{"formula": "cubic CdPo", "sg": "F-43m, no. 216", "xc": "HSE06 + SOC", "ni at 300 K [per cm³]": 1.6e+18, "ni at 600 K [per cm³]": 5.1e+18, "ni at 900 K [per cm³]": 1e+19}
{"formula": "rhombohedral PbCs4Cl6", "sg": "R-3c, no. 167", "case": "free holes", "xc": "HSE06 + SOC", "remark": "The holes are so heavy that they may hop rather than move in bands, which the calculation assumes", "Seebeck coefficient S at T = 300 K and doping concentration 1e+18 cm⁻³ [μV K⁻¹]": 743, "Seebeck coefficient S at T = 300 K and doping concentration 1e+19 cm⁻³ [μV K⁻¹]": 544, "Seebeck coefficient S at T = 300 K and doping concentration 1e+20 cm⁻³ [μV K⁻¹]": 345, "Seebeck coefficient S at T = 300 K and doping concentration 1e+21 cm⁻³ [μV K⁻¹]": 141}
{"formula": "trigonal PbBAsO5", "sg": "P3_1, no. 144", "case": "free holes", "xc": "HSE06 + SOC", "Seebeck coefficient S at T = 600 K and doping concentration 1e+18 cm⁻³ [μV K⁻¹]": 745, "Seebeck coefficient S at T = 600 K and doping concentration 1e+19 cm⁻³ [μV K⁻¹]": 547, "Seebeck coefficient S at T = 600 K and doping concentration 1e+20 cm⁻³ [μV K⁻¹]": 348, "Seebeck coefficient S at T = 600 K and doping concentration 1e+21 cm⁻³ [μV K⁻¹]": 152}
{"formula": "Fe2SiO4", "sg": "R-3", "xc": "r2SCAN+U and HSE06", "band center of the strongest IR absorption [cm⁻¹]": 815, "integrated intensity of the strongest infrared absorption band [km/mol]": 1999, "IR intensity summed over all modes [km/mol]": 5064, "maximum polar-mode LO frequency ωLO [cm⁻¹]": 959}